Simulation summary

| Formula | Space group | System | Method | Remark | Result |
|---|---|---|---|---|---|
| single Cl-for-O substitution in an amorphous oxide with cation composition In:Ga:Zn = 1:4:1 | - | at the position of a host O atom formerly bound to Ga (1.90 Å), Ga (1.90 Å) and Ga (1.92 Å) | DD-PBE0 | a learned potential made the glass; not checked against measurements; one site in one model; may include the glass's own relaxation; includes a lasting rearrangement of the glass | transition level below conduction band (+1/-1) 0.20 eV |
| bare (110) face of molybdenum | - | reaction Mo(CO)6 → Mo(CO)5* + CO* at a full inhibitor layer of ethanethiol (bound by EtSH → C2H5S* + ½ H2; 5.9 per nm²), less one molecule per cell,, at a gas pressure of 10 Pa, in a 1.54 nm² simulation cell | transition-state theory on r²SCAN+rVV10 | not checked against measurements; from a constrained structure, not a true saddle; the inhibitors move aside, over an unknown barrier; the top may be a constrained point on the way into the layer; with estimated vibrations | log10 of the net rate per site in s⁻¹, ignoring competing reactions (150 °C) -14.7; log10 of the net rate per site in s⁻¹, ignoring competing reactions (250 °C) -12.2; log10 of the net rate per site in s⁻¹, ignoring competing reactions (350 °C) -10.5 |
| Ir(CH₃CH(CH₂)CH₃)F₅* → IrF₅* + CH₃CH(CH₂)CH₃* on the Al/Ir-terminated IrAl(110) surface | - | - | harmonic transition-state theory on RPBE//rev-vdW-DF2 | the barrier may be far too high, as the path may not begin at the reactant's lowest pose; only an estimate, as no saddle converged | log10 of the backward rate constant in s⁻¹ (300 °C, per site at unit coverages) 2.2 |
| underdense amorphous InGaZnO₄ of density 4.75 g/cm³ | - | O atom (bonded to 1 In, 1 Ga and 1 Zn; 3.85 Å from the defect) at interstitial H (charge +1; as a hydroxyl; nearest metals In at 2.5 Å, In at 2.5 Å, Zn at 2.6 Å, In at 2.7 Å and In at 2.7 Å) | DFT-r2SCAN | not checked against measurements; a learned potential made the glass; without the cell's charged background, about 0.2 eV higher per unit of positive charge; with the core hole its sign may differ | initial-state O 1s binding-energy shift (relative to its element's mean in the defect-free film) -0.05 eV; initial-state O 1s binding-energy shift (relative to the same atom without the defect) 0.23 eV |
| SiH₄/α-quartz SiO₂(0001) (9.7 F nm⁻²) | - | molecularly adsorbed at 0.70 per nm² | RPA+rSE@PBEsol//r²SCAN+rVV10 | not checked against measurements | adsorption energy (negative if bound) -0.15 eV |
| m-ZrO₂ | - | Zr-site Ir | DD-RSH-CAM | - | emission width at 300 K (electron capture at charge 0) 0.65 eV |
| amorphous indium-gallium oxide (1:1 In:Ga) | - | O atom (bonded to 3 In and 1 Ga; to 2 In and 1 Ga without the defect; 3.44 Å from the defect) at an O vacancy holding one H (charge -1; as H on metal; the missing O was bonded to 2 In and 1 Ga; nearest metals In at 1.8 Å, In at 2.1 Å, Ga at 2.1 Å, In at 3.7 Å and Ga at 3.7 Å) | LAK on r²SCAN geometries | such values missed their lab check; a learned potential made the glass; metals trap two of the electrons, and in HSE06 such forms are almost never as stable as charge +1 | quadrupole coupling C_Q of ¹⁷O -2.00 MHz |
| bare C54-TiSi2(001) | - | MoOF4 adsorbed, 1.57 nm² cell | rev-vdW-DF2//r²SCAN+rVV10 | not checked against measurements; a lower, reacted state exists; the slab has a lower form | molecular adsorption energy (negative if bound) -2.47 eV |
| amorphous 10:1:1 indium-gallium-zinc oxide | - | In atom (bonded to 6 O at 2.09 to 2.29 Å), quenched, defect-free, sample ID 1 | r²SCAN with semicore states | such values missed their lab check, which had only other elements; a learned potential made the glass | quadrupole coupling C_Q of ¹¹⁵In 230 MHz |
| polar o-ZrO₂ with 3.12% of the cations replaced by Ca and 1.56% of the O sites left vacant as compensation | - | film orientation (111), biaxial strain +3%, one Zr₃₁CaO₆₃ SQS, switching path: uniform, polar ↔ spacer layer swap | r²SCAN+rVV10 | - | mean travel of the anions relative to the cations 0.440 Å; effective charge of an anion over its travel -1.97 e |
| quartz-type GeO₂ | - | O vacancy adjacent to the O vacancy, charge -1, spin 1/2, about C2 symmetry, nucleus: O with 2 Ge at 1.72 to 1.80 Å, 3.78 Å from the atom with the most spin, mean of 2 alike | DD-PBE0 on HSE06 geometries | - | isotropic ¹⁷O hyperfine coupling a -48.0 MHz; axial ¹⁷O hyperfine coupling b (A∥ = a + 2b) -6.60 MHz; quadrupole coupling eQVzz/h of ¹⁷O -7.41 MHz; net spin on the atom (in its Voronoi cell) 0.042 electrons |
| the reaction MoO2Cl2* + Si* → MoO2Cl* + SiCl* on Si-terminated tetragonal MoSi2(112) | - | - | harmonic transition-state theory on RPBE//rev-vdW-DF2 | the surface itself rearranges | log10 of the forward rate constant in s⁻¹ (200 °C, per site at unit coverages) 7.2; log10 of the forward rate constant in s⁻¹ (300 °C, per site at unit coverages) 8.2; log10 of the forward rate constant in s⁻¹ (400 °C, per site at unit coverages) 8.9; log10 of the backward rate constant in s⁻¹ (300 °C, per site at unit coverages) 1.5 |
| MoS₂ (monolayer) | - | one impact of a neutral 5 eV Cl atom, incident along the normal, aimed at a point 0.1 Å from the highest Mo atom, on a line that passes 1.77 Å from S at the top and 1.80 Å from S at the top, slab at 0 K, depths below the host's highest atom, negative above it | r²SCAN molecular dynamics | one trajectory, not a mean | depth of the projectile (at 1.3 fs) -3.28 Å; depth of the projectile (at 13 fs) -2.65 Å; depth of the projectile (at 24.8 fs) -2.02 Å; depth of the projectile (at 40.9 fs) -1.32 Å; depth of the projectile (at 47.2 fs) -1.17 Å; depth of the projectile (at 75.6 fs) -1.35 Å |
| wurtzite Al₀.₇₅Sc₀.₂₅N with 12.5% Zn on the cation sublattice compensated by V_N on 4.17% of N sites | - | no applied stress, one SQS realization with cell contents Al₃₀Sc₁₂Zn₆N₄₆, uniformly poled (one domain) | r²SCAN+rVV10 | this method missed its lab check | piezoelectric constant d33 19.3 pm/V; piezoelectric constant d31 -6.8 pm/V; piezoelectric constant d15 -2.7 pm/V; piezoelectric constant d33,f of a clamped film (along c) 11.65 pm/V |
| Al(CH₃CH(CH₂)CH₃)3* + TiF₄* → Al(CH₃CH(CH₂)CH₃)3F* + TiF₃* on the Al-terminated Al₃Ti(110) surface | - | - | r²SCAN+rVV10//rev-vdW-DF2 | this method puts whole depositions too far uphill; may include the slab's own magnetism | reaction energy (each species adsorbed separately) 0.26 eV |
| Ta2Si | I4/mcm | Ta vacancy | r²SCAN + dilute-defect thermodynamics with r²SCAN vibrations | this method missed its lab check on diffusion in compounds | log10 of the equilibrium concentration per lattice site at 400 °C (stoichiometric crystal) -20.0; log10 of the equilibrium concentration per lattice site at 400 °C (0.2 at.% excess Si) -14.6; log10 of the equilibrium concentration per lattice site at 400 °C (0.2 at.% excess Ta) -27.4 |
| C₂H₄ on a Si(100)-(2×1) slab whose dimers each hold one NH₂ and one H, with all NH₂ on the same side of the row | - | molecularly adsorbed at 0.85 per nm² | RPBE-D3//r²SCAN+rVV10 | not checked against measurements; at best metastable, as a reacted form is lower in r2SCAN+rVV10 | adsorption energy (negative if bound) -0.22 eV |
| aminated m-HfO₂(001) with 3.8 bridging NH₂/nm² and 3.8 bridging OH/nm² | - | Hf atom (in C6H18HfN3; bonded to 3 N, and to N and 2 O of the surface) of the adsorbed product of the step N-H* + Hf(NMe2)4 → N-Hf(NMe2)3* + HNMe2, coverage 0.95 × 10¹⁴ cm⁻² | PBEsol ΔSCF on r²SCAN+rVV10 geometries | its lab check passed, but had no case like this; the surface is metastable, as it has a lower form; the product may have lower forms; less sure for a transition metal in a compound | core-level Hf 4f7/2 binding-energy shift (relative to the substrate's own line) -0.89 eV |
| CHCHCHC adsorbed on Si-terminated TiSi(210) (axes b < c < a) | - | - | optB88-vdW//rev-vdW-DF2 | the same calculation in rev-vdW-DF2 missed its lab check | formation energy (against CH4(g) and H2(g)) 3.99 eV |
| 3C-SiC (F-43m) with Al on 3.12% of the Si sites (1.5×10²¹ cm⁻³) | - | periodic array of neutral dopants, at the undoped r2SCAN lattice, no spin-orbit coupling | HSE06 on r²SCAN geometries | not checked against measurements | Fermi level below the valence band edge (undoped host with as many holes in jellium) 0.173 eV |
| periclase (MgO) | - | Mg-site Ti, in the q = +2 charge state | DFT-PBEsol | - | distance from Ti to O (the 6 nearest O) 1.99 Å; stretching force constant between Ti and O (the 6 nearest O) 3.3 eV/Å² |
| amorphous 5:1:3 indium-gallium-zinc oxide | - | Zn atom (bonded to 4 O; 3.42 Å from the defect) at an O vacancy holding one H (charge +1; as H on metal; the missing O was bonded to 2 In, 1 Ga and 1 Zn; nearest metals Ga at 2.0 Å, In at 2.3 Å, In at 2.5 Å, Zn at 2.5 Å and In at 3.4 Å) | DFT-r2SCAN | such values missed their lab check; a learned potential made the glass | quadrupole coupling C_Q of ⁶⁷Zn -16.4 MHz; field-gradient asymmetry η 0.69 |
| hexagonal Ru | P6₃/mmc, No. 194 | interstitial H paired with Al substituting for Ru, 96-atom host supercell | PBEsol on rescaled r²SCAN geometries | not checked against measurements; only an order of magnitude, with no vibrational entropy | log10 of the equilibrium pairing constant (the pairs' concentration over the product of the lone atoms', all per host atom, in dilute solution at 100 °C) 1.7; log10 of the equilibrium pairing constant (the pairs' concentration over the product of the lone atoms', all per host atom, in dilute solution at 400 °C) 1.4 |
| inward diffusion of H at the Al-terminated γ-TiAl(110) surface | - | indices of the four-atom cell, 1.5 H atoms/nm², from its most stable site on the surface to that up to 2.15 Å deep, no tunneling | rev-vdW-DF2 + harmonic transition-state theory | not checked against measurements | log10 of the rate constant in s⁻¹ (200 °C) 2.7; log10 of the rate constant in s⁻¹ (300 °C) 4.5; log10 of the rate constant in s⁻¹ (400 °C) 5.8 |
| amorphous 1:1:2 indium-gallium-zinc oxide | - | O atom (bonded to 1 Ga and 3 Zn at 1.90 to 2.08 Å), quenched, defect-free, sample ID 2 | HSE06 on r²SCAN geometries | such values missed their lab check; a learned potential made the glass | quadrupole coupling C_Q of ¹⁷O -1.39 MHz |
| gas-phase reaction MoO2HCl → MoO2 + HCl | - | - | ωB97M(2)//PBE0-D3(BJ) | not checked against measurements | reaction enthalpy at 298 K 314.9 kJ/mol |
| WCl₃(ads) on Si-terminated WSi₂(112), tetragonal phase | - | - | rev-vdW-DF2 | this method missed its lab check on binding energies | harmonic free energy of adsorption at 10 Pa (200 °C) -3.87 eV; harmonic free energy of adsorption at 10 Pa (300 °C) -3.59 eV; harmonic free energy of adsorption at 10 Pa (400 °C) -3.31 eV |
| polar orthorhombic (Pca21) ZrO2 with La on 6.25% of the cation sites and Ta on 6.25% of the cation sites | - | stress-free, one quasi-random Zr28La2Ta2O64 cell, single domain, axis 1 the long one and 3 along the polarization as counted from fluorite | DFT-HSE06 | not checked against measurements | piezoelectric constant e33 -1.59 C/m²; piezoelectric constant e31 -2.40 C/m²; piezoelectric constant e32 -1.78 C/m²; piezoelectric constant e15 -0.37 C/m²; piezoelectric constant e24 0.67 C/m² |
| tetragonal P1 Pd5 Tl1 | P4/mmm, No. 123 | r²SCAN geometry | DFT-PBEsol | - | ballistic conductance per area (across the (001) plane) 0.289 ×10¹⁵ S/m²; ballistic conductance per area (across the (100) plane) 0.191 ×10¹⁵ S/m²; ballistic conductance per area (across the (110) plane) 0.207 ×10¹⁵ S/m²; ballistic conductance per area (across the (101) plane) 0.222 ×10¹⁵ S/m²; ballistic conductance per area (across the (111) plane) 0.219 ×10¹⁵ S/m² |
| dissociative electron attachment to gas-phase WO₂Br yielding O⁻ and WOBr | - | - | r²SCAN-D4//ωB97X-D3(BJ) | not checked against measurements | thermochemical threshold energy at 0 K 5.83 eV |
| an adlayer of Cp on Si-terminated Mo3Si(110) | - | 2.03 nm² cell | rev-vdW-DF2 | not checked against measurements | mean formation energy per adsorbate (0.5 per nm², against CH4(g) and H2(g)) 5.15 eV; mean formation energy per adsorbate (1.5 per nm², against CH4(g) and H2(g)) 5.18 eV; mean formation energy per adsorbate (2.0 per nm², against CH4(g) and H2(g)) 5.18 eV; mean formation energy per adsorbate (2.5 per nm², against CH4(g) and H2(g)) 5.22 eV; mean formation energy per adsorbate (3.0 per nm², against CH4(g) and H2(g)) 5.30 eV; mean formation energy per adsorbate (3.4 per nm², against CH4(g) and H2(g)) 5.38 eV |
| amorphous 4:2:3 indium-gallium-zinc oxide | - | O atom (bonded to 1 In, 1 Ga and 1 Zn; 2.52 Å from the defect) at an O vacancy (charge 0; the missing O was bonded to 2 In, 1 Ga and 1 Zn; nearest metals In at 1.7 Å, Zn at 1.9 Å, In at 2.5 Å, Ga at 2.6 Å and Zn at 3.5 Å) | LAK on r²SCAN geometries | such values missed their lab check; a learned potential made the glass; it may ionize in a larger cell | quadrupole coupling C_Q of ¹⁷O 3.41 MHz |